Simulation summary

Within r2SCAN+U, Sr<sub>4</sub>Mn<sub>4</sub>O<sub>11</sub> (space group Cmmm) is found to have a density ρ of 5.44 g cm⁻³, an energy above the convex hull of competing phases of 28 meV per atom and a D(E<sub>F</sub>) of 0.11 per eV per atom. Within r2SCAN meta-GGA, CsNaLi2(N3)4 (space group C2/m) is found to have a density ρ of 2.39 g cm⁻³, an energy above the convex hull of competing phases of 101 meV per atom and a cohesive energy per atom of 3.98 eV per atom. Within DFT (PBE), Ag<sub>2</sub>MnF<sub>6</sub> (space group P-3m1) is found to have a density ρ of 5.32 g cm⁻³, an energy above the convex hull of competing phases of -13 meV per atom and a cohesive energy per atom of 3.53 eV per atom. Within r2SCAN meta-GGA, MnNiGe (space group P-62m) is found to have a density ρ of 7.78 g cm⁻³, an energy above the convex hull of competing phases of -80 meV per atom, a cohesive energy per atom of 4.25 eV per atom and a D(E<sub>F</sub>) of 0.49 per eV per atom.